Simulation summary

Within PBEsol ΔSCF on r2SCAN+rVV10 geometries, an N atom (bonded to 2 C, and to Al of the surface) of intact adsorbed pyridine on AlN(0001) with a 3:4 ratio of adsorbed F to top-layer Al (coverage 1.00 × 10¹⁴ cm⁻²) (remark: not checked against measurements; the slab has an unscreened polarization field; a bond of the surface opens) is found to have a core-level N 1s binding-energy shift (relative to N bonded to 2 C in gaseous pyridine) of 1.26 eV.